Computed values

Measurements on Se (P3221) find a = 4.36, c = 4.95 Å (gray (hexagonal)). With GGA-PBEsol, we obtain for trigonal Se an a-axis lattice constant of 4.035 Å and a lattice parameter c of 5.129 Å.